- InGaS2 in R3m: optB88-vdW theoretical band-gap energy 0.86 eV
- GeSb2Te4 in R3m, As substituting for Te (next to 3 Sb), 1 in 16: rev-vdW-DF2 substitution energy E$_{sub}$ 0.31 eV
- Li$_3$Pb in No. 225, neutral Li vacancy (next to 4 Li and 4 Pb), cell size N$_{atoms}$ = 32: GGA-PBEsol density of states N(E) averaged over approximately E$_F$ ± 0.4 eV 0.337 states/eV per atom
- Ta$_2$TiC$_3$ in No. 71: GGA-PBEsol formation energy per atom -0.81 eV/atom
- Zr$_6$C$_2$PN in No. 146: optB88-vdW density of states N(E) averaged over approximately E$_F$ ± 0.4 eV 0.634 states/eV per atom, energy of mixing ΔE$_{mix}$ (reference states: Zr$_3$CN and Zr$_3$CP, both in space group R3c) 16.73 meV atom⁻¹
- Ta$_6$C$_2$N in No. 149, neutral Ta vacancy, 27-atom cell, μ$_i$ = μ$_i$(pure element): GGA-PBE E$_f$ 4.11 eV
- MgZnO$_2$ in No. 8, La incorporated on the Mg sublattice (site 2 of 3), site fraction 1/6: LDA substitution energy E$_{sub}$ 0.42 eV
- orthorhombic CrI$_2$: PET-OMat-S+D3(BJ) (machine-learned potential) formation energy per atom -0.60 eV/atom; vs experiment: formation enthalpy -159 kJ/mol (orthorhombic)